DFT (r2SCAN) predicts that N on O's site next to a vacancy of In in bixbyite In2O3 (Ia-3) (charge +2, on the In site with 6 O at 2.13 to 2.23 Å) (remark: such values missed their lab check, which had only other elements) has an In 3d binding energy shift from the defect-free crystal in the initial-state approximation, for one atom 3.1 Å from the defect centre (lower value of 2 site types at this distance) of 0.74 eV, an initial-state In 3d core-level shift (CLS, binding-energy scale) from pristine bulk for one atom in the shell 3.1 Å from the defect center, higher in value of the shell's 2 site classes of 1.16 eV, an initial-state In 3d core-level binding energy shift relative to the pristine crystal for an atom 3.2 Å from the defect center of 0.92 eV, an initial-state In 3d core-level binding energy shift relative to the pristine crystal for an atom 3.6 Å from the defect center of 1.08 eV and an initial-state In 3d core-level binding energy shift relative to the pristine crystal for an atom 3.7 Å from the defect center of 0.99 eV.
DFT (r2SCAN) gives the point defect In_i in indium monophosphide (defect charge of +3) (remark: such values missed their lab check, which had only other elements; one k-point can split like atoms by about 0.3 eV) an initial-state In 3d core-level binding energy shift relative to the pristine crystal for an atom 0.0 Å from the defect center of 1.59 eV, an initial-state P 2p core-level binding-energy shift relative to the perfect crystal, averaged over 4 atoms 2.6 Å from the defect center of 1.11 eV, an initial-state In 3d core-level binding-energy shift relative to the perfect crystal, averaged over 6 atoms 3.2 Å from the defect center of 1.02 eV and an initial-state P 2p core-level binding-energy shift relative to the perfect crystal, averaged over 5 atoms 5.0 Å from the defect center of 0.66 eV.